DFT results

MACE-MPA-0 (machine-learned potential) gives the Ta-Al-W compound TaAlW6 (space group P4/mmm, no. 123) a mean atomic volume of 16.1 Å³/atom.